When Ta on Hf's site next to Y on Hf's site in monoclinic HfO2 [P21/c] (in its lowest form at each charge) is calculated with HSEsol (remark: not checked against measurements), the relaxation volume ΔV$_{rel}$ of the 0 charge state is 2.9 Å³, the dE_f/dε for biaxial strain in the (001) plane, tension positive, q = 0 is -54 meV/% and the strain derivative of the defect formation energy under uniaxial tension along [100], charge state 0 is -19 meV/%.
We ran r2SCAN with a full core hole on an O atom (of a hydroxyl; neighbours Zn at 1.94 Å (which has 4 O), Zn at 2.14 Å (5 O), Zn at 2.16 Å (4 O); H at 0.967 Å; 0.97 Å from the defect) at interstitial H (charge +1; as a hydroxyl; nearest metals Zn at 2.5 Å, Zn at 2.6 Å, Zn at 2.6 Å, Zn at 2.9 Å and Zn at 3.0 Å) in amorphous mixed oxide of indium, gallium and zinc in the atomic proportions 1:1:2 (convolved with a 1 eV broadening function, energies calibrated on the observed peak of ZnO) (remark: such values missed their lab check; a learned potential made the glass; includes a lasting rearrangement of the glass) and found that its oxygen K-edge XAS onset (0.25 Mb cross-section threshold) is 533.14 eV, its O K-edge XAS intensity-weighted average energy (IWAE, 528–548 eV) is 539.37 eV, its X-ray absorption peak energy E$_{p}$ (O K edge, 1st of 3 peaks) is 535.9 eV, its energy of the 2nd of 3 maxima in the oxygen K-edge X-ray absorption spectrum is 543.5 eV and its energy of the 3rd of 3 peaks in the O K-edge XAS spectrum is 546.0 eV.
When an adatom of Fe on free-standing monolayer 2H-MoSe2 is calculated with HSE (remark: such sites, shapes and spins missed their lab check), the vertical height of Fe above the outermost atomic layer of the monolayer, charge state 0 is 1.54 Å, the net Bader charge of Fe in the 0 charge state is 0.50 e, the net spin magnetic moment (q = -1) is 5 μ_B, the shortest Fe–Se interatomic distance at charge -1 is 2.22 Å and the net Bader charge of Fe in the -1 charge state is 0.65 e.
We ran rev-vdW-DF2 on r2SCAN+rVV10 geometries on the reaction Si-O + HBr → Si-Br + H-O of one molecule with one Si-O bond in amorphous silicon oxycarbide with 9% C and no H (modelled as Si42C10O64) (at one 1.67 Å bond picked for a low product, with the attacked Si bonded to 4 O, and the leaving O to 2 Si at an angle of 133° to the bond) (remark: the same calculation in r2SCAN+rVV10 missed its lab check on reaction energies; the glass is a bond-switching model) and found that its reaction energy relative to the gas-phase molecule and the pristine glass (negative = exothermic) is -0.72 eV.
When a Ga atom (with a share of the trapped electrons; neighbours O at 1.83 and 1.95 Å; H at 2.14 Å; nearest metal In at 2.68 Å; 2.06 Å from the defect) at an O vacancy holding one H (charge -1; as H on metal; the missing O was bonded to 3 Ga; nearest metals Ga at 1.5 Å, Ga at 2.1 Å, Ga at 2.4 Å, Ga at 3.7 Å and Ga at 3.8 Å) in amorphous mixed oxide of indium, gallium and zinc in the atomic proportions 1:4:1 is calculated with r2SCAN ΔSCF (remark: not checked against measurements; a learned potential made the glass; metals trap two of the electrons, and in HSE06 such forms are almost never as stable as charge +1; without the cell's charged background, about 0.2 eV higher per unit of positive charge), the Ga 2p BE shift vs. mean Ga BE of the defect-free film is -0.36 eV.
We ran r²SCAN on Pd at the coincidence interface of Cu(111) with Ta-terminated rock-salt TaN(111) (one solute atom per 0.72 nm², matched at 13:9 surface cells, rotated by 13.9°, TaN strained by -2.3% and -2.3%) (remark: this method missed its lab check; an idealized interface, with no sites tried inside the TaN; the partner has distorted; the conductor would break within itself first) and found that its change in Griffith work of interfacial separation per solute atom (Rice-Wang, negative if embrittling), solute on the TaN fracture surface is -0.64 eV and its W$_{sep}$(segregated) − W$_{sep}$(clean) per unit area, solute on the TaN fracture surface is -0.14 J m-2.
When an In atom (neighbours O at 2.09, 2.09 and 2.18 Å; H at 2.00 Å; nearest metal In at 2.98 Å; 1.88 Å from the defect) with the most spin in its sphere at an O vacancy holding one H (charge 0; as H on metal; the missing O was bonded to 4 In; nearest metals In at 1.9 Å, In at 2.0 Å, In at 2.5 Å, In at 2.9 Å and In at 4.1 Å) in amorphous mixed oxide of indium, gallium and zinc in the atomic proportions 10:1:1 is calculated with LAK on r2SCAN geometries (remark: not checked against measurements; a learned potential made the glass; it may ionize in a larger cell; the isotropic part lacks core polarization; this form is never the stable one in HSE06), the isotropic hyperfine interaction with the indium-115 nucleus is 1823 MHz, the ¹¹⁵In A-tensor principal value (smallest by absolute value) is 1740 MHz, the principal ¹¹⁵In hyperfine coupling constant of intermediate magnitude is 1753 MHz and the principal value of A(¹¹⁵In) with the largest magnitude is 1977 MHz.
We ran RPBE//rev-vdW-DF2 on the elementary step SiCl$_{4}$* → SiCl$_{3}$* + Cl* on tetragonal MoSi$_{2}$(112) (Si termination) with CO pre-adsorbed at 8.1 per nm² (1.24 nm² surface supercell) (remark: the layer has a lower arrangement that the search missed; the surface itself rearranges; counts from the reactant's rearranged layer; the top may be too high, as its layer is in a higher form than the reactant's; may include a further rebuilding of the surface) and found that its E$_{TS}$ relative to the gas-phase reactant is 1.81 eV and its transition-state energy relative to that on the clean surface, both referenced to the gas phase is 0.45 eV.
When the surface reaction HCOOH* → COOH* + H* over Rh(111) at a Me-amd coverage of 2.5 per nm² (1.57 nm² cell, Me-amd: N,N'-dimethylacetamidinate) is calculated with RPBE//rev-vdW-DF2 (remark: the barrier may be too high, as the path starts above the reactants' lowest state), the energy barrier for the surface reaction from the adsorbed initial state is 0.90 eV and the activation energy of the reverse reaction from the separately adsorbed products is 1.08 eV.
We ran r2SCAN+rVV10 with HSE06 band edges on a Ru interstitial in Bi$_{3}$SbTe$_{6}$ [R-3m] (ordered phase of the alloy) (remark: a lower state may be missing; a charge may not be stable; a further charge may be stable; this method missed its lab check) and found that its lowest stable defect charge state is -2 e.
We ran r2SCAN + transition-state theory with a kT/h prefactor on an O vacancy near the interface of HfO2 on GaN(0001) (0.8 Å into the amorphous HfO2 from interface 1, the Ga face, (0001), of GaN against HfO2, total charge +1, reaction: H in the O vacancy → the vacancy + H on a nearby anion) (remark: one path at one site in one model; the products have a lower arrangement; not checked against measurements) and found that its log10 of the reverse-reaction rate per second with zero-point vibrational energy correction, 125 °C is 7.4 and its log10 of the reverse-reaction rate per second with zero-point vibrational energy correction, 400 °C is 9.9.
We ran r2SCAN on r2SCAN+rVV10 geometries on an Si_Hf + V_O complex at the (100)-plane 180° domain wall in Pca2₁ orthorhombic Hf$_{0.5}$Zr$_{0.5}$O$_{2}$ (flipped tetragonal pattern, in-register polar layers, cation layers alternate along c, pair at (0, 0, 0) and (0.25, -0.25, 0.25) of nonpolar parent cell, total charge 0, O site CN 3, DW area 51 Å²/pair) (remark: not checked against measurements; the defect partly reverses its neighbours; the wall slides freely from some places) and found that its defect binding energy at the domain wall, where positive values favour binding is 0.209 eV.
When the reaction Si-Si + HCl → Si-Cl + H-Si of one molecule with one Si-Si bond in non-crystalline SiOₓ of composition x = 1.75 (Si$_{40}$O$_{70}$ cell) (search over bonds of this kind, lowest result) is calculated with r2SCAN on r2SCAN+rVV10 geometries (remark: barely checked against measurements; the glass is a bond-switching model; probably about 0.2 eV too low, to judge by coupled cluster on molecules), the E$_{TS}$ (vs. free gas + empty glass) is 1.19 eV.
We ran rev-vdW-DF2 on SiH$_{3}$CH$_{3}$* on Si-terminated NiSi$_{2}$(111) precovered by PF$_{3}$* at 1.7 nm⁻² (1.15 nm² surface supercell) and found that its q$_{Bader}$(ads) is -0.03 e, its adsorption-induced work function change is 0.00 eV and its highest harmonic vibrational frequency of the adsorbate is 3019 cm⁻¹.
We ran r²SCAN on polar orthorhombic (Pca21) Hf0.75Zr0.25O2 with Ge on 3.12% of the cation sites (stress-free, one quasi-random Hf23Zr8GeO64 cell, uniform polarization reversal with the polar and spacer layers swapping roles) (remark: the same calculation in r2SCAN+rVV10 missed its lab check; another path to the same state is lower; real films switch at far lower fields) and found that its ideal coercive field from the steepest point of the switching energy profile, forward is 12.3 MV/cm and its intrinsic coercive field from max. dE/dP along the path, backward switching is 11.3 MV/cm.
When H_i in a-Ga-Sn-O (Ga:Sn = 1:1) is calculated with HSE (remark: a learned potential made the glass; not checked against measurements; only 5 of 12 sites gave a value), the σ(E$_{m}$,min) over sites, metal-bound H → OH, q = -1 is 0.24 eV.